Simulation summary

Q: What does r2SCAN give for Ca₂SiP₄ (No. 122)?
A: The formation energy is -0.82 eV/atom.

Task: estimate the r2SCAN+rVV10 result for Sr3PbTe4 (P4/mmm).
Answer: formation energy -1.64 eV/atom

Task: estimate the r2SCAN result for ZnMnTaVO₆ (No. 146).
Answer: formation energy -2.44 eV/atom

Task: estimate the PBE result for LiSiBO4 (Pc).
Answer: formation energy -2.56 eV/atom